formula & space group & case & method & remark & result \\
\hline
ZrN & #139 & neutral interstitial hydrogen atom, 32-atom supercell at -0.75% (001) epitaxial strain & rev-vdW-DF2 & - & D(E) averaged from about 0.4 eV below to about 0.4 eV above EF 0.310 states/eV per atom \\
Sn4GeSi3 & #160 & with +1% equibiaxial strain applied parallel to (0001) & LDA & - & D(E) averaged from about 0.4 eV below to about 0.4 eV above EF 0.183 states/eV per atom \\
Ba3Sr3GaBiO2 & #115 & - & PBE & - & D(E) averaged from about 0.4 eV below to about 0.4 eV above EF 0.334 states/eV per atom \\
W2MoReS8 & #6 & - & PBE+D3(BJ) & doubtful & D(E) averaged from about 0.4 eV below to about 0.4 eV above EF 0.329 states/eV per atom \\
NbSiC2 & #186 & - & PW91 & - & D(E) averaged from about 0.4 eV below to about 0.4 eV above EF 0.400 states/eV per atom \\
Mg2AsH & #123 & selenium dopant on an arsenic site, 1 in every 8 substituted & SCAN & - & D(E) averaged from about 0.4 eV below to about 0.4 eV above EF 0.063 states/eV per atom \\
TaNbW2S8 & - & sheet & PBEsol & - & D(E) averaged from about 0.4 eV below to about 0.4 eV above EF 0.422 states/eV per atom \\
Cr2TaNbSe8 & #6 & - & PBE & - & D(E) averaged from about 0.4 eV below to about 0.4 eV above EF 0.355 states/eV per atom; spin polarisation near the Fermi level 10.51 %; highest spin magnetic moment among all atomic sites 3.034 Bohr magnetons \\
TaNbN & #157 & neutral tantalum-site vacancy, 27-atom simulation cell & PBEsol & - & D(E) averaged from about 0.4 eV below to about 0.4 eV above EF 0.384 states/eV per atom \\
Ti3Al3Si2C4 & #156 & neutral aluminum-site vacancy (site 2 of 3), 48-atom simulation cell & PBE & - & D(E) averaged from about 0.4 eV below to about 0.4 eV above EF 0.265 states/eV per atom \\
GeSi4C & #156 & antimony dopant on a germanium site, 1 in every 4 substituted & GFN1-xTB (tight binding) & - & D(E) averaged from about 0.4 eV below to about 0.4 eV above EF 0.205 states/eV per atom \\
Pd2GeSi & Pmc21 & - & PBE & - & D(E) averaged from about 0.4 eV below to about 0.4 eV above EF 0.295 states/eV per atom \\